DFT results

Compound, Symmetry, System, Method, Result, measured
tetragonal AlCuSi2As4, I-4, -, HSE06, theoretical smallest valence-to-conduction band separation at the same k-point 1.41 eV, -
orthorhombic Fe2Sr2O5, Pbam, -, r²SCAN, compression modulus 122 GPa, -
scheelite-type ScLiF4, -, -, HSE06, theoretical smallest valence-to-conduction band separation at the same k-point 8.88 eV, -
scheelite-type MoBaO4, I41/a, start: r²SCAN, G0W0 from r2SCAN, lowest direct r2SCAN+G0W0 bandgap 6.61 eV; offset of the smallest direct gap above the band gap in G0W0 starting from r2SCAN 0.00 eV, "optical gap 4.3 eV (scheelite, powder, solid-state synthesis at 900 C, crystallite size 154 nm, UV-Vis absorption)"